transition-state theory on r²SCAN+rVV10 with PBEsol's prefactor gives an isolated Ru adatom on Cu(100) whose top layer contains Mn at a fraction of 1/4 (remark: not checked against measurements; functionals disagree on its spin; the added element's arrangement is assumed; the prefactor is assumed, and may be tenfold off) a rate per path of exchange with a surface atom (25 °C) of 9e-06 s⁻¹, a rate per path of exchange with a surface atom (100 °C) of 0.031 s⁻¹, a rate per path of exchange with a surface atom (250 °C) of 330 s⁻¹ and a rate per path of exchange with a surface atom (400 °C) of 58000 s⁻¹.

transition-state theory on PBEsol with r²SCAN+rVV10's prefactor gives an isolated Ru adatom on W(110) whose top layer contains Ga at a fraction of 1/4 (remark: not checked against measurements; the added element's arrangement is assumed; the prefactor is assumed, and may be tenfold off) a rate per path of exchange with a surface atom (25 °C) of 0.0067 s⁻¹, a rate per path of exchange with a surface atom (100 °C) of 5.2 s⁻¹, a rate per path of exchange with a surface atom (250 °C) of 10000 s⁻¹ and a rate per path of exchange with a surface atom (400 °C) of 680000 s⁻¹.